* MgHgIn4S8 in F-43m, +3% equibiaxial strain in (110): MACE-MPA-0 (machine-learned potential) total energy per atom referenced to zero strain 13.32 meV per atom, average in-plane normal stress (+ tensile, − compressive) 2.987 GPa
* AuHO in Aem2, -1.6% equibiaxial strain in (100): CHGNet 0.3.0+D3(BJ) (machine-learned potential) total energy per atom referenced to zero strain 1.771 meV per atom, average in-plane normal stress (+ tensile, − compressive) -1.422 GPa
* cubic BaTiO3, sheared by +2.4% between the [001] and [110] axes: DFT-PBEsol total energy per atom referenced to zero strain 2.739 meV per atom, shear stress τ 3.026 GPa
* In2Ga2Se3Te in Cm, +3% biaxial strain in the (100) plane: DFT (LDA) total energy per atom referenced to zero strain 12.64 meV per atom, average in-plane normal stress (+ tensile, − compressive) 2.383 GPa